Computed values

Task: estimate the rev-vdW-DF2 result for a 2-atom Co cluster on β-Si3N4(0001) with 6.0 Si-H and 6.0 NH per nm² (minimum-energy geometry found, adsorbate–surface reaction allowed) (remark: the same calculation in r2SCAN+rVV10 missed its lab check; it reacts with the surface, and a lower structure may well be missing).
Answer: energy gain per atom on clustering of isolated adatoms (positive if clustering is favorable) 0.72 eV, E/atom above the bulk metal 2.34 eV and cohesive energy per atom of the adsorbed cluster, including its bonding to the surface, vs. free atoms (positive = bound) 2.83 eV

Task: estimate the PBEsol result for a 5-atom Zn cluster on bare Si(100), with buckled dimers (p(2×2)) (lowest form found, unreacted with the surface) (remark: the same calculation in r2SCAN+rVV10 missed its lab check).
Answer: energy gain per atom on clustering of isolated adatoms (positive if clustering is favorable) 0.20 eV, energy to remove one atom from the cluster as an isolated adatom 0.55 eV, E/atom above the bulk metal 0.00 eV, cohesive energy per atom of the adsorbed cluster, including its bonding to the surface, vs. free atoms (positive = bound) 1.58 eV and energy required to break up into separate 3- and 2-atom clusters on the surface 0.62 eV

Q: What does PBEsol give for a cluster of 2 Nb atoms on Ru(0001) precovered with 0.25 ML of O at hcp sites in a (2×2) pattern (minimum-energy geometry found, adsorbate–surface reaction allowed) (remark: the same calculation in r2SCAN+rVV10 missed its lab check; it reacts with the surface, and a lower structure may well be missing)?
A: The energy gain per atom on clustering of isolated adatoms (positive if clustering is favorable) is 1.03 eV and the E/atom above the bulk metal is -1.20 eV.

Q: What does r2SCAN+rVV10 give for the Fe_n cluster (n = 3) adsorbed on a 1T-phase HfS2 monolayer (most stable cluster geometry obtained, surface reaction not included) (remark: this method missed its lab check; a much lower form may have been missed; the heaped form may be barely stable, or a saddle)?
A: The energy gain per atom on clustering of isolated adatoms (positive if clustering is favorable) is -0.39 eV, the E/atom above the bulk metal is 1.66 eV and the cohesive energy per atom of the adsorbed cluster, including its bonding to the surface, vs. free atoms (positive = bound) is 3.23 eV.

Task: estimate the PBEsol result for Sb6 cluster adsorbed on monolayer MoTe2 (most stable cluster geometry obtained, surface reaction not included) (remark: the same calculation in r2SCAN+rVV10 missed its lab check).
Answer: energy gain per atom on clustering of isolated adatoms (positive if clustering is favorable) 2.07 eV, energy to remove one atom from the cluster as an isolated adatom 2.58 eV, cohesive energy per atom of the adsorbed cluster, including its bonding to the surface, vs. free atoms (positive = bound) 2.68 eV, energy required to break up into separate 4- and 2-atom clusters on the surface 1.49 eV and energy required to break up into separate 3- and 3-atom clusters on the surface 2.60 eV

Task: estimate the RPBE result for Bi_5 cluster on bare TaN(100) with a distorted cubic structure of the substrate (most stable cluster geometry obtained, surface reaction not included) (remark: the same calculation in r2SCAN+rVV10 missed its lab check; a larger cell may hold a lower, longer shape; a soft, vacancy-free slab, unlike the real crystal).
Answer: energy gain per atom on clustering of isolated adatoms (positive if clustering is favorable) 0.37 eV and energy to remove one atom from the cluster as an isolated adatom 0.11 eV

Q: What does RPBE give for Rh_3/RuO2(110) (clean surface) (most stable cluster geometry obtained, surface reaction not included) (remark: the same calculation in r2SCAN+rVV10 missed its lab check; the intact adatom is only metastable; the slab's magnetism may be an artefact; its magnetic state differs between methods)?
A: The energy gain per atom on clustering of isolated adatoms (positive if clustering is favorable) is 0.79 eV and the energy to remove one atom from the cluster as an isolated adatom is 1.47 eV.